Computed values

When Tl3Er2YSe6 (C2/m, monoclinic) is calculated with r2SCAN+rVV10, the V/N is 28.1 Å^3/atom. We ran DFT (r2SCAN) on Hf3Ni4Bi2Sb2 (I-42m, tetragonal) and found that its V/N is 20.5 Å^3/atom. We ran r2SCAN+rVV10 on Rb3Sn2Br4Cl3 (Imm2, orthorhombic) and found that its V/N is 36.6 Å^3/atom. When LaFe2B2 (I4/mmm, tetragonal) is calculated with DFT (r2SCAN), the V/N is 13.7 Å^3/atom. When La3Ge2Si2 (C2/m, monoclinic) is calculated with DFT (r2SCAN), the V/N is 25.1 Å^3/atom. We ran DFT (r2SCAN) on CoRuP2 (P21/m, monoclinic) and found that its V/N is 12.5 Å^3/atom. We ran r2SCAN+rVV10 on Rb2HfSe3 (Cmcm) and found that its V/N is 33.5 Å^3/atom. We ran DFT (r2SCAN) on Nb5Ru6Cu (Immm, orthorhombic) and found that its V/N is 15.2 Å^3/atom.